Calculated properties

[r²SCAN+rVV10 with HSE06 band edges] Fm-3m HfN(100) on R-3m RbTbS2(10-11) (remark: this method failed a lab check: a barrier's change between two metals on one substrate; 4f levels left out): electron barrier = 0.20 eV, hole barrier = 2.93 eV
[r²SCAN with HSE06 band edges] Hf₂Pd contact on GaN(10-10) (remark: this method failed its lab check): electron barrier = 0.70 eV, hole barrier = 2.46 eV
[r²SCAN with HSE06 band edges] Ca contact on CdSe(0001) (remark: this method failed a lab check: a barrier's change between two contacts on one III–V crystal; this method failed a lab check: a barrier's change between two nitrides or other such compounds on Si or Ge): electron barrier = -0.51 eV, hole barrier = 1.92 eV
[r²SCAN+rVV10 with HSE06 band edges] Pm-3n Mo3Ge(100) on I4/mmm Ca4P2O(001) (remark: this method failed a lab check: a barrier's change between two metals on one substrate): electron barrier = 0.47 eV, hole barrier = 1.57 eV
[r²SCAN with HSE06 band edges] PdSi contact on Cd₂SeTe(110) (remark: this method failed a lab check: a barrier's change between two contacts on one III–V crystal; this method failed a lab check: a barrier's change between two nitrides or other such compounds on Si or Ge): electron barrier = -0.11 eV, hole barrier = 1.20 eV
[r²SCAN with HSE06 band edges] CaAg contact on AlN(0001) (remark: this method failed its lab check): electron barrier = 2.15 eV, hole barrier = 3.46 eV
[r²SCAN+rVV10 with HSE06 band edges] orthorhombic PdSi(111) contact to rhombohedral AgInO₂(01-12) (remark: this method failed a lab check: a barrier's change between two metals on one substrate): electron barrier = -0.18 eV, hole barrier = 1.80 eV
[r²SCAN+rVV10 with HSE06 band edges] monolayer WSe₂ in contact with HfSiS (remark: this method failed a lab check: a barrier's change between two contacts, against spectra): electron barrier = 1.24 eV, hole barrier = 0.509 eV
[r²SCAN with HSE06 band edges] Rh2P on AlGaSb2(001) (remark: this method failed its lab check): electron barrier = 0.63 eV, hole barrier = 0.22 eV
[r²SCAN with HSE06 band edges] HfRu contact on AlP(001) (remark: this method failed its lab check): electron barrier = 0.48 eV, hole barrier = 1.78 eV
[r²SCAN+rVV10 with HSE06 band edges] cubic LiZn(100) contact to rhombohedral BaSiF₆(10-10) (remark: this method failed a lab check: a barrier's change between two metals on one substrate): electron barrier = 2.45 eV, hole barrier = 7.86 eV
[r²SCAN with HSE06 band edges] Ta on diamond(110) (remark: this method failed its lab check): electron barrier = 4.28 eV, hole barrier = 1.01 eV; vs measured: Ta on C (diamond): Schottky barrier for holes 0.8 eV ((001) face, hydrogen-terminated surface, I-V)
[r²SCAN with HSE06 band edges] BePd contact on InGaAs₂(001) (remark: this method failed its lab check): electron barrier = 0.02 eV, hole barrier = 0.50 eV
[r²SCAN+rVV10 with HSE06 band edges] tetragonal BaNb₇O₉(001) contact to cubic PtP₂(100) (remark: this method failed a lab check: a barrier's change between two metals on one substrate): electron barrier = 0.92 eV, hole barrier = 0.84 eV
[r²SCAN+rVV10 with HSE06 band edges] monoclinic MoTe₂(001) contact to monoclinic HgCdO₂(100) (remark: this method failed a lab check: a barrier's change between two metals on one substrate): electron barrier = 0.28 eV, hole barrier = 1.58 eV
[r²SCAN with HSE06 band edges] Zr₅Si₃ contact on InGaAs₂(001) (remark: this method failed a lab check: a barrier's change between two contacts on one III–V crystal; this method failed a lab check: a barrier's change between two nitrides or other such compounds on Si or Ge): electron barrier = -0.16 eV, hole barrier = 0.67 eV